{"compound": "monoclinic CrTiSbO6", "space_group": "P2/c, monoclinic", "method": "r2SCAN+U", "maximum local moment m_max [Bohr magnetons]": 2.33, "saturation magnetization [T]": 0.00, "E(lowest non-FM order) − E(FM) [meV per magnetic atom]": -56}
{"compound": "trigonal Rb4Cu6O5", "space_group": "P31m, trigonal", "method": "r2SCAN+U", "ρ [g/cc]": 4.10, "formation energy ΔE_cp relative to the most competing phases [meV atom⁻¹]": 26}
{"compound": "trigonal NiW2S6", "space_group": "P-3m1, trigonal", "method": "r2SCAN+rVV10", "mean atomic volume [A^3/atom]": 17.8}
{"compound": "triclinic CsIn5(TeO3)4Br8", "space_group": "P1, triclinic", "method": "r2SCAN+rVV10", "incompressibility [GPa]": 26}
{"compound": "orthorhombic Cu4BeP2", "space_group": "Ibam, orthorhombic", "method": "r2SCAN, from the Fermi surface", "mean plasma energy ħω_p [eV]": 2.02}
{"compound": "cubic NaMgP7", "space_group": "P213, cubic", "method": "r2SCAN+rVV10", "net spin moment [μB per atom]": 0.00}
{"compound": "monoclinic Y2PaRu2", "space_group": "C2/c, monoclinic", "method": "linear response in r2SCAN", "electron-phonon coupling constant λ": 1.32}
{"compound": "orthorhombic BeAl2Se4", "space_group": "Pnma, orthorhombic", "method": "HSE06", "theoretical electronic band gap [eV]": 2.57}